DFT results

r2SCAN predicts that an O vacancy (charge +1; the missing O was bonded to 1 In and 2 Zn; nearest metals In at 1.9 Å, Zn at 2.4 Å, Zn at 2.7 Å, Ga at 3.2 Å and Ga at 3.4 Å) in amorphous InGaZnO4 of low density (4.75 g/cm³) (remark: not checked against measurements; a learned potential made the glass; this form is never the stable one in HSE06) has a standard deviation of the whole ESR pattern from In, Ga and H hyperfine splittings of 468.7 mT, a standard deviation of the whole ESR pattern from In, Ga and H hyperfine splittings (without the nucleus that adds most) of 28.8 mT and a participation ratio of the spin (as a share of a cell of about 170 atoms) of 0.029.